Computed values

formula	symmetry	case	theory	remark	result
FrTl3I4	No. 65	Cd on the Tl site (site 1 of 2), substitution level 1/12	vdW-DF2	-	total spin moment per cell 1.01 μ_B; largest single-site spin moment (m_max) 0.304 μ_B
Pd2InAl	No. 123	(110)-oriented surface, t_film = 4.3 Å	HSE06	doubtful	WF 4.50 eV
InSn	No. 59	-	r²SCAN+SOC	doubtful: it relaxed to a cell whose proportions differ from the given one's by over 8%	heat of formation 0.12 eV atom⁻¹
AuAsTe	No. 12	(100)-oriented surface, t_film = 5.9 Å	MS0	doubtful: it includes the strain energy of another functional's geometry	surface energy 0.24 J m-2